Calculated properties

## cubic PrO$_{2}$, at 12 GPa
PET-OMat-S (machine-learned potential) results
lowest zone-center optical phonon frequency (negative if imaginary): 284.7 cm^-1

## Ag3BO3 in R-3c
HSE06@PBE results
calculated bandgap energy: 2.14 eV

## Mn3Ni3Sn2 in Pm, -1.2% uniaxial strain along [100]
GGA-PBE results
mean density of states in a window of roughly ±0.2 eV centred on E$_{F}$: 0.739 states/eV per atom
DOS spin polarization near E$_{F}$: -3.47 %
max. atomic spin moment m$_{s}$: 3.296 μB
total energy per atom referenced to zero strain: 0.925 meV per atom
uniaxial stress σ (positive in tension): -1.712 GPa

## thenardite (Na2SO4) in Fddd, +1.5% biaxial strain in the (001) plane
WC results
m$_{e}$*: 0.51 mₑ

## ZrTiSiN in R3m, #160
LDA results
mean density of states in a window of roughly ±0.2 eV centred on E$_{F}$: 0.521 states/eV per atom
mean carrier speed at the Fermi energy: 4.815 10⁵ m/s

## Tl$_{2}$BiSbSe$_{4}$ in C2/m, #12, -1% biaxial strain in the (010) plane
GGA-PBEsol results
unit-cell edge length a: 14.79 Å
b-axis lattice constant: 4.227 Å
lattice parameter c: 7.197 Å
D$_{calc}$: 7.891 g/cc
mean nearest-neighbour distance: 2.949 Å
minimum first-shell distance around Se: 2.868 Å

## CuAl$_{5}$ in P-3m1, #164, on the lattice of TiAl5
WC results
mean density of states in a window of roughly ±0.4 eV centred on E$_{F}$: 0.381 states/eV per atom

## GdRh2Cu2Ga8 in Fmmm
PBE+U results
unit-cell edge length a: 5.476 Å
b-axis lattice constant: 12.36 Å
lattice parameter c: 12.42 Å